Computed values

crystal	space group	case	theory	remark	result
cubic diamond (C)	-	substitutional N paired with substitutional O (NC–OC), charge 0, spin 1/2, about Cs symmetry, nucleus: C with 4 C at 1.47 to 1.55 Å, 1.47 Å from the atom with the most spin, mean of 2 alike	r2SCAN on HSE06 geometries	-	net spin within the atom's Voronoi cell -0.008 electrons
3C-SiC	-	Si self-interstitial (Si_i), 3C polytype, charge +3, spin 1/2, about C3v symmetry, nucleus: C with 5 Si at 1.82 to 2.02 Å, 1.82 Å from the atom with the most spin	r2SCAN on HSE06 geometries	the cell is far too small for this state	net spin within the atom's Voronoi cell 0.011 electrons
Si	-	substitutional Se paired with an interstitial H atom (Se_Si–H_i), charge 0, spin 1/2, about C3v symmetry, nucleus: Si with 1 H at 1.53 Å and 3 Si at 2.33 Å, 4.59 Å from the atom with the most spin	HSE06 hybrid DFT	the cell is far too small for this state	net spin within the atom's Voronoi cell 0.006 electrons; site-projected net spin of s character (PAW sphere) 0.003 electrons
ferroelectric orthorhombic HfO2	-	substitutional W on the Hf site (WHf), charge -3, spin 1/2, about C1 symmetry, nucleus: Hf with 7 O at 2.04 to 2.51 Å, 2.94 Å from the atom with the most spin	r2SCAN on HSE06 geometries	the electron may be partly the host's own	net spin within the atom's Voronoi cell -0.015 electrons
GaAs	-	substitutional C on the As site paired with a vacant As site (CAs–VAs), charge -1, spin 1/2, about C1 symmetry, nucleus: Ga with 4 As at 2.45 to 2.48 Å, 4.09 Å from the atom with the most spin	r2SCAN on HSE06 geometries	this charge is never the stable one	net spin within the atom's Voronoi cell 0.028 electrons
wurtzite AlN	P63mc	Hf on Al's site next to a vacancy of N, charge -1, spin 1/2, about C1 symmetry, nucleus: Hf with 4 N at 2.09 to 2.93 Å, part of the defect and with the most spin	PBEsol on HSE06 geometries	-	net spin within the atom's Voronoi cell 0.303 electrons
alpha-Al2O3	R-3c, no. 167	substitutional F on the O site paired with substitutional Zr on the Al site (FO–ZrAl), charge -1, spin 1/2, about C1 symmetry, nucleus: F with 1 Al at 1.73 Å and 1 Zr at 2.11 Å, part of the defect, 2.11 Å from the atom with the most spin	PBEsol on HSE06 geometries	-	net spin within the atom's Voronoi cell 0.066 electrons
tetragonal rutile SnO2	-	substitutional Ni on the Sn site (NiSn), charge -1, spin 3/2, about D2h symmetry, nucleus: Ni with 6 O at 2.00 to 2.03 Å, part of the defect and with the most spin	r2SCAN on HSE06 geometries	the ground state is unsure	net spin within the atom's Voronoi cell 2.066 electrons
C-type Y2O3	-	substitutional Sc on the Y site (ScY), charge +1, spin 1/2, on the Y site with 6 O at a mean 2.28 Å, about C1 symmetry, nucleus: Y with 6 O at 2.16 to 2.64 Å, 2.64 Å from the atom with the most spin	r2SCAN on HSE06 geometries	-	net spin within the atom's Voronoi cell -0.003 electrons
beta-Ga2O3	C2/m, no. 12	substitutional S on the O site (SO), charge +3, spin 1/2, on the O site with 3 Ga at a mean 1.91 Å, about C1 symmetry, nucleus: Ga with 5 O at 1.89 to 2.03 Å and 1 S at 2.51 Å, 2.51 Å from the atom with the most spin	DD-PBE0 on HSE06 geometries	this charge is never the stable one	net spin within the atom's Voronoi cell 0.012 electrons
α-quartz SiO2	-	substitutional Hf on the Si site paired with substitutional Mg on the Si site (HfSi–MgSi), charge -1, spin 1/2, about C1 symmetry, nucleus: Si with 4 O at 1.58 to 1.64 Å, 3.32 Å from the atom with the most spin	HSE06 hybrid DFT	HSE06, which gave the structure, may spread the hole too far	net spin within the atom's Voronoi cell 0.001 electrons; site-projected net spin of s character (PAW sphere) -0.001 electrons; p-orbital spin population in the atom's PAW sphere -0.001 electrons; d contribution to the site's PAW-sphere spin magnetisation 0.003 electrons
ordered Hf0.5Zr0.5O2	Pc, no. 7	substitutional Si on the Hf site paired with the O self-interstitial (Si_Hf–O_i), polar orthorhombic phase, Hf and Zr in alternate (001) planes, charge +1, spin 1/2, about C1 symmetry, nucleus: Si with 6 O at 1.73 to 1.88 Å, part of the defect, 1.83 Å from the atom with the most spin	HSE06 hybrid DFT	this charge is never the stable one	net spin within the atom's Voronoi cell -0.006 electrons; site-projected net spin of s character (PAW sphere) -0.002 electrons; p-orbital spin population in the atom's PAW sphere -0.004 electrons; d contribution to the site's PAW-sphere spin magnetisation -0.001 electrons
HfSiO4	I41/amd	Al on Si's site next to Ti on Hf's site, charge 0, spin 1/2, about Cs symmetry, nucleus: Si with 4 O at 1.61 to 1.64 Å, 3.88 Å from the atom with the most spin	PBEsol on HSE06 geometries	-	net spin within the atom's Voronoi cell 0.000 electrons
Ge	-	Sb-vacancy complex (SbGe–VGe), at the measured lattice, charge -2, spin 1/2, about Cs symmetry, nucleus: Ge with 3 Ge at 2.48 to 2.53 Å, with the most spin, mean of 2 alike	HSE06 hybrid DFT	probably depends on the cell's size	net spin within the atom's Voronoi cell 0.159 electrons; site-projected net spin of s character (PAW sphere) 0.042 electrons; p-orbital spin population in the atom's PAW sphere 0.062 electrons
GaP	-	substitutional O on the P site paired with a vacant Ga site (OP–VGa), charge -1, spin 1/2, about C1 symmetry, nucleus: Ga with 4 P at 2.34 to 2.38 Å, 2.34 Å from the atom with the most spin	r2SCAN on HSE06 geometries	-	net spin within the atom's Voronoi cell 0.004 electrons
zincblende Si0.5Ge0.5	F-43m, no. 216	substitutional Co on the Si site (CoSi), an ordered alloy, charge 0, spin 1/2, about C3v symmetry, nucleus: Co with 4 Ge at 2.35 to 2.40 Å, part of the defect and with the most spin	PBEsol on HSE06 geometries	another electronic state than HSE06's; may be spin-contaminated	net spin within the atom's Voronoi cell 0.822 electrons
zircon (ZrSiO4)	-	substitutional Al on the Si site (AlSi), charge +1, spin 1, about C2 symmetry, nucleus: Zr with 8 O at 2.06 to 2.30 Å, 2.22 Å from the atom with the most spin, mean of 2 alike	HSE06 hybrid DFT	a lower, rearranged state exists	net spin within the atom's Voronoi cell -0.011 electrons; site-projected net spin of s character (PAW sphere) -0.002 electrons; p-orbital spin population in the atom's PAW sphere -0.001 electrons; d contribution to the site's PAW-sphere spin magnetisation -0.008 electrons
GaN	-	substitutional Re on the Ga site (ReGa), charge +1, spin 1/2, about Cs symmetry, nucleus: Re with 4 N at 1.93 to 2.04 Å, part of the defect and with the most spin	HSE06 hybrid DFT	-	net spin within the atom's Voronoi cell 0.738 electrons; site-projected net spin of s character (PAW sphere) 0.009 electrons; p-orbital spin population in the atom's PAW sphere 0.001 electrons; d contribution to the site's PAW-sphere spin magnetisation 0.747 electrons
monoclinic ZrO2	P21/c, no. 14	substitutional Ga on the Zr site paired with an interstitial F atom (Ga_Zr–F_i), charge -1, spin 1/2, about C1 symmetry, nucleus: F with 3 Zr at 2.15 to 2.68 Å and 3 O at 2.38 to 2.45 Å, part of the defect, 2.38 Å from the atom with the most spin	r2SCAN on HSE06 geometries	this charge is never the stable one	net spin within the atom's Voronoi cell 0.001 electrons
A-type La2O3	-	substitutional Zr on the La site paired with a vacant O site (ZrLa–VO), charge +2, spin 1/2, on the O site with 4 La at a mean 2.39 Å, about C3v symmetry, nucleus: La with 6 O at 2.36 to 2.65 Å, with the most spin, mean of 3 alike	r2SCAN on HSE06 geometries	-	net spin within the atom's Voronoi cell 0.197 electrons